First-principles data

DFT-r2SCAN run on LuRu3B2 (#191) finished: stiffness matrix element C11 = 379 GPa, stiffness matrix element C12 = 198 GPa, stiffness matrix element C13 = 149 GPa, stiffness matrix element C33 = 441 GPa, stiffness matrix element C44 = 127 GPa
r2SCAN+rVV10 run on C12H20CuN12Na2O18 (#2) finished: stiffness matrix element C24 = 21.0 GPa, stiffness matrix element C25 = 4.3 GPa, stiffness matrix element C26 = -4.8 GPa, stiffness matrix element C34 = -3.3 GPa, stiffness matrix element C35 = 20.2 GPa, stiffness matrix element C36 = -11.0 GPa
DFT-r2SCAN run on MgSn2O3 (#62) finished: stiffness matrix element C11 = 59.1 GPa, stiffness matrix element C12 = 35.5 GPa, stiffness matrix element C13 = 22.8 GPa, stiffness matrix element C22 = 109 GPa, stiffness matrix element C23 = 71.6 GPa, stiffness matrix element C33 = 95.8 GPa
DFT-r2SCAN run on VMo2 (#63) finished: stiffness matrix element C44 = 147 GPa, stiffness matrix element C55 = 79.6 GPa, stiffness matrix element C66 = 76.6 GPa